Calculated properties

According to r²SCAN, strontium aluminum niobate (space group I4/m) (remark: doubtful) has a hole mass (harmonic mean over directions) of 1.168 m_e, a shear modulus (Hill average) of 116.7 GPa, a Young's modulus (Hill average) of 289.2 GPa, an elastic constant C11 of 347.3 GPa and an elastic constant C12 of 89.97 GPa.
According to r2SCAN+SOC, PbHgSTe (space group Pmm2) has a volume of 35.3 Å³ per atom.
According to GGA-PBEsol, Cd2Zn4Se4STe (space group P1) has a formation energy of -0.60 eV per atom.
At the GGA-PBEsol level, YNi2SiAs (space group Fmm2) shows a density of states within about 0.4 eV of the Fermi level of 0.511 states/eV per atom and a highest zone-centre vibration of the computed cell of 376.0 cm⁻¹.
At the r²SCAN level, HgSn2ZnTe4 (space group C2/m) shows a formation energy of -0.20 eV per atom.
According to LDA (VWN), Pd2Ag2Al (space group Fmmm) has a density of states within about 0.4 eV of the Fermi level of 0.275 states/eV per atom.
According to GGA-PBEsol, delafossite LaCuO2 has a mean lattice thermal conductivity at 300 K of 13.70 W/(m K), a lattice thermal conductivity across the c axis at 300 K of 12.12 W/(m K), a lattice thermal conductivity along the c axis at 300 K of 16.85 W/(m K) and a mean lattice thermal conductivity at 300 K with a single isotope of each element of 13.76 W/(m K).
At the EV93 level, B2PAs (space group I-42d) ([110] axis strained by -4.5%, remaining dimensions unchanged) (remark: doubtful) shows a mean electronic relative permittivity of 9.426 and a long-wavelength refractive index (mean over directions) of 3.070.